First-principles data

* Pb2MgReO6 [Fm-3m]: DFT (r2SCAN) calculated bandgap energy 0.00 eV